First-principles data

At the HSE level, In2AsP (#115) shows a cell volume per atom of 27.1 Å³/atom. According to r²SCAN+rVV10, Ag2CdSiTe3Se (#8) has a ΔE_f of -0.23 eV per atom. According to the study of adsorption in HSE06+D4 (starting from r²SCAN's structures), the (01-18) surface of HfTa3C4 (R-3m) has an oxygen adsorption energy E_ads at the HSE06-D4 level of -0.16 eV. According to r²SCAN+rVV10, La3N2 (#164) has a ΔE_f of -1.29 eV per atom. At the r²SCAN+rVV10 level, NiAs-type BaO (#194) shows a modulus of rigidity of 31 GPa and a modulus of elasticity of 82 GPa. As measured, BaO (rock salt, Fm-3m) has a shear modulus of 35.55 GPa (single crystal, 298 K, Hill average from single-crystal constants, ultrasonic pulse). At the r²SCAN level, Cu4Mo5O17 (#2) shows a splitting between the lowest and next conduction bands at the conduction band minimum of 0.13 eV, a minimum splitting between the top two valence bands near the VBM of 0.01 eV, a m_h* along the lightest direction of 4.50 m₀, a highest hole effective mass in any crystal direction of 27.63 m₀, an energy separation between the VBM and the opposite-spin valence band edge of 0.00 eV and a VB1–VB2 splitting at the VBM of 0.13 eV. According to r²SCAN, NdIr2B2 (#70) has a modulus of rigidity of 57 GPa and a modulus of elasticity of 156 GPa. At the the study of a defect (r²SCAN, against HSE06's band edges) level, the point defect Zn_i in FeGeSi30 (#1) shows a defect formation energy (DFE) with E_F at the center of the band gap, under defect-favoring growth conditions of 1.07 eV and a formation energy of the interstitial with the Fermi level at midgap, referenced to the pure element of 1.07 eV. According to r²SCAN+rVV10, WAl15Sb12As4 (R3m) has a cell volume per atom of 27.5 Å³/atom. At the r²SCAN level, Sc3MgPt2 (#227) shows a density of 7.97 g/cm^3, an atomisation energy per atom of 5.14 eV per atom and a total density of states (TDOS) at E_F of 0.91 per eV per atom. According to r²SCAN+rVV10, In16SbAs15 (I-43m) has a magnetic moment per atom of 0.00 μB/atom. At the r²SCAN level, the point defect Na_i in ZnIn2GeN4 (#121) (remark: with one Zn atom pushed out of its site, may include the filling of a band, with the framework broken) shows a binding energy of an extra sodium atom to the host lattice of -2.38 eV. According to r²SCAN, Mg2TiSn(SO4)6 (R3) has a r2SCAN high-frequency relative permittivity of 2.74. At the r²SCAN level, Ta4In (#166) (slab: large) shows a H adsorption energy (r2SCAN) of -0.92 eV. According to r²SCAN+rVV10, the (101) surface of NbSeOF7 (#62) has a surface energy γ of 0.16 J/m2. At the r²SCAN+rVV10 level, the (021) surface of CaInBr3 (Cmcm) shows a surface energy γ of 0.26 J/m2. At the HSE level, Be2Si2As3P (#5) shows a ΔE_f of -0.33 eV per atom. At the HSE level, CaLa2PtO6 (#14) shows a calculated E_gap of 4.12 eV. According to r²SCAN, the (103) surface of Ag2ZnSnS4 (I-42m) has a surface energy γ of 0.48 J/m2. According to r²SCAN+rVV10, the point defect P_i in InGa7Sb8 (#216) (remark: with the framework broken) has a binding energy of an extra phosphorus atom to the host lattice of -2.57 eV. According to r²SCAN, Ti3VMo (P21/m) (no spin) has a ΔE_f of -0.03 eV per atom. At the HSE level, RbLa2CuW4O16 (#1) shows a cell volume per atom of 14.5 Å³/atom. According to r²SCAN, Sc2HfN2 (R-3m) has a bulk modulus B of 143 GPa. According to r²SCAN, TmVO3 (#62) has a cell volume per atom of 10.9 Å³/atom. According to HSE, Ag2HgGeS4 (#7) has a ΔE_f of -0.32 eV per atom. At the r²SCAN level, the (112) surface of Sr2Pd3Sb3 (#71) shows a surface energy γ of 0.77 J/m2. According to r²SCAN, the (211) surface of cubic Laves phase HfNi2 (ISPIN = 1) has a work function φ of 4.24 eV. At the r²SCAN level, antiperovskite MgNi3C shows a cell volume per atom of 10.8 Å³/atom. According to the study of a defect (r²SCAN+rVV10, against HSE06's band edges), the point defect Pd_Al in In3AlAs4 (#215) has a defect formation energy (DFE) with E_F at the center of the band gap, under defect-favoring growth conditions of 2.20 eV. According to r²SCAN, the (110) surface of AgAlSeS (#9) has a surface energy γ of 0.44 J/m2. At the r²SCAN level, Tb3Cu2Ge4 (#12) (remark: 4f moments left out) shows a magnetic moment per atom of 0.00 μB/atom. At the r²SCAN level, the (010) surface of TaGa (#63) shows a surface energy γ of 1.71 J/m2.